First-principles data

Rh (space group Fm-3m), cleavage through a sheet of Be on Rh sites in the (111) plane, 4.0 Be per nm² or 1 per 4 primitive cells of the plane, neutral cell, cut between atomic planes 2.19 Å apart by PBEsol on rescaled r²SCAN geometries (remark: not checked against measurements; may be of another magnetic state) -> W_sep(with Be) − W_sep(pure) per Be atom for rigid cleavage 0.01 eV, σ_max of the rigid traction–separation curve (estimated at the r²SCAN peak position) 36.8 GPa, estimated change in peak cohesive stress (σ_max − σ_max,pure)/σ_max,pure at the r2SCAN peak-traction opening -2.8 %
Ru (space group P6₃/mmc, No. 194), cleavage fracture on a (0001) plane decorated with Be_Ru substitutional defects, 3.95 Be per nm² or 1 per 4 primitive cells of the plane, neutral cell, cut between atomic planes 2.13 Å apart by PBEsol on rescaled r²SCAN geometries (remark: not checked against measurements) -> W_sep(with Be) − W_sep(pure) per Be atom for rigid cleavage -0.89 eV, σ_max of the rigid traction–separation curve (estimated at the r²SCAN peak position) 38.3 GPa, estimated change in peak cohesive stress (σ_max − σ_max,pure)/σ_max,pure at the r2SCAN peak-traction opening -9.1 %